Computed values

DFT-PBE predicts that a neutral Ga vacancy (site 2 of 2) in Al₃Ga₂InN₆ in Cm, No. 8 (simulation box of 36 atoms) has a theoretical maximum bandgap in the neighbourhood of the Fermi energy of 1.342 eV and a theoretical occupied-unoccupied gap of 0.000 eV. r²SCAN+rVV10 predicts that a sheet of WReS3Te in P21/m (3 layers) has a density of states within about 0.2 eV of the Fermi energy of 0.391 states/eV per atom. DFT (r2SCAN) gives a two-dimensional (2D) nanosheet of PtSe₂Te₂Ti (remark: doubtful) a WF of 5.07 eV. DFT (r2SCAN) gives AlBGaIn₂Sb₅ in C2, No. 5 (remark: doubtful: the gap is so narrow that the bands may be inverted) an effective mass of electrons of 0.03 m_e. DFT-PBEsol predicts that a (010) surface slab of Si₂Ti (≈10 Å thick, Si → Al substitution at the outermost Si sites) has a WF of 4.48 eV. DFT-PBE gives AlN₂Sc in P4̄m2, No. 115 an average high-frequency dielectric constant of 5.919, a polarization-averaged long-wavelength refractive index of 2.433 and a refractive index difference ne − no of 0.039. DFT-PBEsol gives the (100) Co₃Pd surface in Imm2, No. 44 (3.9 Å slab) an average distance from each atom to its closest neighbor of 2.350 Å, a height difference between the highest and lowest nuclei in the film of 2.844 Å and a shortest interatomic distance of 2.225 Å. DFT-PBE predicts that HfN₃Zr₂ in P3̄m1, No. 164 has a unit cell dimension a of 3.235 Å, a cell parameter along the c axis of 7.942 Å, a D_calc of 9.299 g/cm^3, an average distance from each atom to its closest neighbor of 2.273 Å and a shortest interatomic distance of 2.260 Å.